First-principles data

Crystal, Space group, System, Functional, Remark, Result
TiSnO4, Cmmm, "(1 0 0) slab, slab: large", the study of adsorption in HSE06+D4 (starting from r²SCAN+rVV10's structures), -, energy change on hydrogen adsorption using the HSE06 hybrid functional with Grimme's D4 dispersion -1.25 eV
Ba2S3, I41md, (1 0 0) slab, the study of adsorption in HSE06+D4 (starting from r²SCAN+rVV10's structures), at this coverage, energy change on hydrogen adsorption using the HSE06 hybrid functional with Grimme's D4 dispersion 0.76 eV
LiCuSb, F-43m, (1 1 1) slab, the study of adsorption in HSE06+D4 (starting from r²SCAN's structures), on one of two sides that nearly tie, energy change on hydrogen adsorption using the HSE06 hybrid functional with Grimme's D4 dispersion -0.32 eV
ZrNiGe, Pnma, (101) surface, the study of adsorption in HSE06+D4 (starting from r²SCAN's structures), -, energy change on hydrogen adsorption using the HSE06 hybrid functional with Grimme's D4 dispersion -1.24 eV; HSE06-D4 adsorption energy of OH -2.35 eV; hydrogen adsorption energy minus OH adsorption energy from HSE06 with the D4 dispersion correction 1.10 eV
Pd4Cu, I4/mmm, (1 0 5) slab, the study of adsorption in HSE06+D4 (starting from r²SCAN's structures), -, energy change on hydrogen adsorption using the HSE06 hybrid functional with Grimme's D4 dispersion -0.79 eV; HSE06-D4 adsorption energy of CO -2.18 eV; hydrogen adsorption energy minus CO adsorption energy from HSE06 with the D4 dispersion correction 1.39 eV
ZrRuSi, P-62m, (11-21) surface, the study of adsorption in HSE06+D4 (starting from r²SCAN's structures), -, energy change on hydrogen adsorption using the HSE06 hybrid functional with Grimme's D4 dispersion -1.41 eV
Cu5Au, Cmmm, (1 3 1) slab, the study of adsorption in HSE06+D4 (starting from r²SCAN's structures), -, energy change on hydrogen adsorption using the HSE06 hybrid functional with Grimme's D4 dispersion -0.34 eV; energy change on sulfur adsorption using the HSE06 hybrid functional with Grimme's D4 dispersion -1.44 eV; hydrogen adsorption energy minus sulfur adsorption energy using HSE06 with the D4 dispersion correction 1.09 eV
Ti6AlSn, P-6m2, (0001) slab, the study of adsorption in HSE06+D4 (starting from r²SCAN's structures), on one of two sides that nearly tie, energy change on hydrogen adsorption using the HSE06 hybrid functional with Grimme's D4 dispersion -1.66 eV